HLE17 run on rhombohedral stannic sulfide (R-3m), lutetium atom occupying a tin lattice site (site 1 of 2), 1/12 substitution finished: total magnetic moment per cell = 1 μ_B, max. atomic spin moment ms = 0.094 μ_B